Simulation summary

an intermediate of the gas-phase ligand exchange NiCl2 + AlI3 → NiClI + AlClI2, triplet, with both the old and the new bonds
functional: ωB97X-V
nickel–iodine interatomic distance for the additional bond joining the reactants: 2.71 Å
Mayer bond order for the additional inter-reactant Ni-I bond: 0.55
sum of Hirshfeld charges on the atoms of the first reactant: -0.13 e
total spin population on the atoms of the first reactant: 1.83